Crystal & Space group & Method & Result \\
\hline
Rb2OsCl4F2 & I4/mmm, No. 139 & r2SCAN+rVV10 & per-atom electron population of the occupied F(2p) states 5.5; fluorine 2p band centre (filled states only, valence band top at zero) -5.32 eV \\
Cs3KCr2O8 & P-3m1, No. 164 & r²SCAN & per-atom electron population of the occupied O(2p) states 4.8; oxygen 2p band centre (filled states only, valence band top at zero) -1.57 eV \\
CeOsSi & P4/nmm, No. 129 & r²SCAN & per-atom electron population of the occupied Ce(5d) states 2.4; occupied Ce 5d band centre relative to E_F -2.11 eV; per-atom electron population of the occupied Ce(4f) states 1.1; occupied Ce 4f band centre relative to E_F -0.47 eV; per-atom electron population of the occupied Os(5d) states 7.1; occupied Os 5d band centre relative to E_F -2.77 eV \\
Ni11Ge2Se4 & P4mm, No. 99 & r2SCAN+rVV10 & per-atom electron population of the occupied Ni(3d) states 8.9; occupied Ni 3d band centre relative to E_F -2.22 eV; per-atom electron population of the occupied Ge(4s) states 1.5; occupied Ge 4s band centre relative to E_F -10.31 eV; per-atom electron population of the occupied Ge(4p) states 3.1; occupied Ge 4p band centre relative to E_F -5.16 eV \\
Ba2AuZn & Amm2 & r²SCAN & per-atom electron population of the occupied Ba(5p) states 6.0; occupied Ba 5p band centre relative to E_F -14.38 eV; per-atom electron population of the occupied Au(5d) states 9.8; occupied Au 5d band centre relative to E_F -4.64 eV; per-atom electron population of the occupied Zn(3d) states 10; occupied Zn 3d band centre relative to E_F -7.45 eV \\
Y2OTe2 & Ibam & r2SCAN+rVV10 & per-atom electron population of the occupied Te(5p) states 4.6; tellurium 5p band centre (filled states only, valence band top at zero) -2.44 eV \\
Hf6ZnIn & P4/mmm & r²SCAN & per-atom electron population of the occupied In(5p) states 2.5; occupied In 5p band centre relative to E_F -2.70 eV \\
ZnSbBO5 & C2/c & r²SCAN & per-atom electron population of the occupied B(2p) states 1.0; boron 2p band centre (filled states only, valence band top at zero) -5.30 eV; per-atom electron population of the occupied O(2p) states 5.1; oxygen 2p band centre (filled states only, valence band top at zero) -3.08 eV \\
Ba2PtIn7 & P-4m2, No. 115 & r²SCAN & per-atom electron population of the occupied Ba(5p) states 6.0; occupied Ba 5p band centre relative to E_F -13.97 eV; per-atom electron population of the occupied Pt(5d) states 9.2; occupied Pt 5d band centre relative to E_F -2.55 eV; per-atom electron population of the occupied In(5s) states 1.1; occupied In 5s band centre relative to E_F -5.76 eV \\
Hf3Ga2Sb & Pbcm, No. 57 & r²SCAN & per-atom electron population of the occupied Sb(5s) states 1.4; occupied Sb 5s band centre relative to E_F -10.80 eV; per-atom electron population of the occupied Sb(5p) states 3.5; occupied Sb 5p band centre relative to E_F -4.21 eV \\
Yb2YSbO6 & P2_1/c, No. 14 & r²SCAN & per-atom electron population of the occupied Sb(5s) states 0.8; occupied Sb 5s band centre relative to E_F -11.02 eV; per-atom electron population of the occupied Sb(5p) states 1.1; occupied Sb 5p band centre relative to E_F -8.37 eV; per-atom electron population of the occupied O(2p) states 5.0; occupied O 2p band centre relative to E_F -6.13 eV \\
Ti8MnGa2 & Immm, No. 71 & r²SCAN & per-atom electron population of the occupied Ga(4p) states 2.8; occupied Ga 4p band centre relative to E_F -2.47 eV \\
UMoB4 & Cmmm & r²SCAN & per-atom electron population of the occupied U(6d) states 2.7; occupied U 6d band centre relative to E_F -4.12 eV; per-atom electron population of the occupied U(5f) states 2.8; occupied U 5f band centre relative to E_F -1.12 eV; per-atom electron population of the occupied Mo(4d) states 4.9; occupied Mo 4d band centre relative to E_F -3.16 eV \\
MgGeSb2 & I-42d, No. 122 & r2SCAN+rVV10 & per-atom electron population of the occupied Ge(4s) states 1.4; germanium 4s band centre (filled states only, valence band top at zero) -9.21 eV; per-atom electron population of the occupied Ge(4p) states 2.6; per-atom electron population of the occupied Sb(5s) states 1.7; antimony 5s band centre (filled states only, valence band top at zero) -9.14 eV; per-atom electron population of the occupied Sb(5p) states 3.8 \\
GdMoO4F & P2_1/c, No. 14 & r²SCAN & per-atom electron population of the occupied O(2p) states 4.7; oxygen 2p band centre (filled states only, valence band top at zero) -1.85 eV; per-atom electron population of the occupied F(2p) states 5.6; fluorine 2p band centre (filled states only, valence band top at zero) -2.26 eV \\
C12H32Cl2CuN4O8 & P-1, No. 2 & r2SCAN+rVV10 & per-atom electron population of the occupied N(2p) states 3.8; nitrogen 2p band centre (filled states only, valence band top at zero) -5.95 eV; per-atom electron population of the occupied H(1s) states 0.7; hydrogen 1s band centre (filled states only, valence band top at zero) -5.82 eV; per-atom electron population of the occupied Cu(3d) states 9.4; copper 3d band centre (filled states only, valence band top at zero) -2.55 eV \\